Simulation summary

Calculations on AgBiSb2Te4 in Fmmm with MS-PBEl yield a calculated band gap of 0.00 eV.
Calculations on NiPd2Sn2Co3 in P-4m2 with AM05 (remark: doubtful: it includes the strain energy of another functional's geometry) yield an energy of formation of -0.01 eV per atom.
Calculations on CdZn3S2Se2 in R-3m with r2SCAN meta-GGA yield a volume of 18.5 Å³ per atom.
Calculations on Nb2C in P-3m1 with TPSS yield a volume of 14.2 Å³ per atom.